DFT results

- AgGaTeSe (Pna21): r2SCAN+rVV10 m_e* 0.10 m0
- LaCuOSe (#129): DFT (r2SCAN) m_e* 0.61 m0
- RbSbO2 (#15): DFT (r2SCAN) m_e* 0.94 m0
- Ag2ZnTeI2 (#186): r2SCAN+rVV10 m_e* 0.16 m0
- InGeTe3 (R-3): DFT (r2SCAN) m_e* 0.13 m0
- Ga2Se3 (#160): r2SCAN+rVV10 m_e* 0.34 m0
- anatase-type ZrO2 (I41/amd): DFT (r2SCAN) m_e* 0.67 m0
- wurtz-stannite Li2CdGeO4: DFT (r2SCAN) m_e* 0.37 m0